Simulation summary

As measured, TaP (NbAs type, I41md) has a density of 10.9 g/cm³. LDA predicts that tantalum phosphide [No. 189] has a density ρ of 10.23 g/cc, an average nearest-neighbor distance ⟨dNN⟩ of 2.402 angstrom, a unit cell dimension a of 6.107 angstrom, a unit-cell parameter c of 3.194 angstrom and an average distance from the P site to its 5 nearest neighbors of 2.454 angstrom.
r2SCAN+rVV10 predicts that Hf1 Se4 W1 [No. 156] has a density ρ of 8.136 g/cc, an average nearest-neighbor distance ⟨dNN⟩ of 2.603 angstrom, a unit cell dimension a of 3.568 angstrom, a unit-cell parameter c of 12.55 angstrom and an average distance from the Hf site to its 6 nearest neighbors of 2.631 angstrom.